DFT results

Q: What does rVV10 give for FeZnSe2 in #115 (remark: not the ground state)?
A: The lowest optical phonon at the zone centre (negative if imaginary) is 75.18 cm⁻¹.

Task: estimate the PBEsol result for Ba2Zn4Al2SiGe in Amm2 (-1.5% uniaxial strain along [001]).
Answer: lowest optical phonon at the zone centre (negative if imaginary) 51.11 cm⁻¹

Q: What does r2SCAN give for In6P2AsSb3 in #156?
A: The lowest optical phonon at the zone centre (negative if imaginary) is 25.17 cm⁻¹, the mean lattice thermal conductivity at 300 K is 9.103 W/(m K), the lattice thermal conductivity across the c axis at 300 K is 10.20 W/(m K) and the mean lattice thermal conductivity at 300 K with a single isotope of each element is 9.130 W/(m K).

Q: What does MACE-MPA-0 (machine-learned potential) give for AgPdLu2 in #123 (+1.5% [110] uniaxial strain)?
A: The lowest optical phonon at the zone centre (negative if imaginary) is 52.67 cm⁻¹.

Q: What does HSE06 give for TiZnAl in P-6m2 (on the lattice of TiZnGa)?
A: The lowest optical phonon at the zone centre (negative if imaginary) is 102.2 cm⁻¹.

Q: What does EAM (force field) give for PdPt7 in #225?
A: The lowest optical phonon at the zone centre (negative if imaginary) is 69.78 cm⁻¹.

Q: What does PET-MAD-S 1.6 (machine-learned potential) give for Nb2Ru2CN2 in Imm2?
A: The lowest optical phonon at the zone centre (negative if imaginary) is -137.8 cm⁻¹.

Q: What does PBEsol give for ZrSi2C3 in #44 (+1.5% [010] uniaxial strain)?
A: The lowest optical phonon at the zone centre (negative if imaginary) is 169.9 cm⁻¹.